Simulation summary

Crystal & Space group & Case & Theory & Remark & Result \\
\hline
AuIn$_{5}$Te$_{8}$ & C2 & - & r2SCAN and r2SCAN+rVV10 & - & static permittivity 13.7 \\
defect chalcopyrite ZnAl$_{2}$Te$_{4}$ & - & - & r2SCAN and r2SCAN+rVV10 & signs depend on the cell's orientation & ions' part of the Pockels coefficient (r41) -0.23 pm/V; ions' part of the Pockels coefficient (r63) -0.10 pm/V; ions' part of the Pockels coefficient (r51) 0.06 pm/V; ions' part of the Pockels coefficient (r13) -0.03 pm/V \\
CuF$_{3}$ & R$\bar{3}$c & - & DFT (r2SCAN) & - & rms displacement at 298 K (Cu, c) 0.063 Å; rms displacement at 298 K (Cu, perpendicular to c) 0.066 Å; rms displacement at 298 K (F, c) 0.097 Å; rms displacement at 298 K (F, perpendicular to c) 0.093 Å \\
K$_{6}$MgO$_{4}$ & P6$_{3}$mc & - & DFT (r2SCAN) & - & refractive indices for light polarised (across c) 1.708; refractive indices for light polarised (along c) 1.720 \\
HfTiN2 & P4/mmm & - & DFT (r2SCAN) & - & zero point swelling 0.63 % of volume; volume at 300 K 10.78 Å³/atom; density at 300 K 9.80 g/cm³; static bulk modulus 281 GPa; bulk modulus at 0 K 275 GPa; bulk modulus at 300 K 271 GPa \\
Ni2Pt & C2/m & - & DFT (r2SCAN) & In frozen waves, with the same functional and other k-points, the mode nearest to the one at 222i cm⁻¹ lies at 101, so that frequency is doubtful & bulk modulus 225 GPa \\
SrGe$_{2}$O$_{5}$ & Cmce & - & DFT (r2SCAN) & - & mean on site force constant (Sr) 88 N/m; mean on site force constant (Ge) 500 N/m; mean on site force constant (O) 255 N/m \\
Ca$_{2}$Cu$_{3}$O$_{5}$ & Cmmm & - & DFT (r2SCAN) & - & vibrational free energy (50 K) 55 meV/atom; vibrational free energy (100 K) 54 meV/atom; vibrational free energy (200 K) 43 meV/atom; vibrational free energy (298 K) 25 meV/atom; vibrational free energy (600 K) -71 meV/atom; vibrational free energy (1000 K) -255 meV/atom \\
Pr$_{2}$NCl$_{3}$ & Ibam & hole carriers & r2SCAN+SOC & - & Seebeck coefficient at 600 K (doping 1e+18 per cm³) 790 μV/K; Seebeck coefficient at 600 K (doping 1e+19 per cm³) 592 μV/K; Seebeck coefficient at 600 K (doping 1e+20 per cm³) 394 μV/K; Seebeck coefficient at 600 K (doping 1e+21 per cm³) 196 μV/K \\
YAuTe$_{2}$ & Ima2 & - & r2SCAN and r2SCAN+rVV10 & - & static permittivity 28.8 \\
Al$_{2}$CS & I$\bar{4}$2d & electron transport & r2SCAN+SOC & - & highest power factor over relaxation time (with a coefficient of at least 100 microvolt per K, 300 K) 2.5 ×10¹⁰ W/(m K² s); highest power factor over relaxation time (with a coefficient of at least 100 microvolt per K, 600 K) 12 ×10¹⁰ W/(m K² s); highest power factor over relaxation time (with a coefficient of at least 100 microvolt per K, 900 K) 31 ×10¹⁰ W/(m K² s) \\
Y$_{4}$RuCd & F$\bar{4}$3m & - & DFT (r2SCAN) & - & mean phonon frequency (Y) 116 cm-1; mean phonon frequency (Ru) 97 cm-1; mean phonon frequency (Cd) 87 cm-1 \\
Gd$_{3}$(BO$_{3}$)$_{2}$F$_{3}$ & C2/c & at 300 K & DFT (r2SCAN) & - & frequency below which heat is carried in 100 nm grains (50%) 59 cm-1; frequency below which heat is carried in 100 nm grains (90%) 285 cm-1 \\
YBiO$_{4}$ & I4$_{1}$/a & electron transport & r2SCAN+SOC & - & Seebeck coefficient at 900 K (doping 1e+18 per cm³) -524 μV/K; Seebeck coefficient at 900 K (doping 1e+19 per cm³) -328 μV/K; Seebeck coefficient at 900 K (doping 1e+20 per cm³) -152 μV/K \\
Ag2CdGeTe2Se2 & C2 & - & r2SCAN+rVV10 and r2SCAN & - & electron Frohlich coupling 0.160; electron polaron binding 2.9 meV; electron polaron mass 0.073 m_e; mean longitudinal polar phonon 18 meV \\
Sr$_{6}$TeSe$_{2}$S$_{3}$ & C2/m & at 600 K & r2SCAN+rVV10 & - & lattice thermal conductivity 2.5 W/(m K); isotopically pure lattice thermal conductivity 2.5 W/(m K); lattice thermal conductivity in 100 nm grains 1.8 W/(m K); lattice thermal diffusivity 1.8 mm²/s; isochoric heat capacity 1.37 MJ/(m³ K); heat capacity weighted anharmonic linewidth percent of frequency 3.1 \\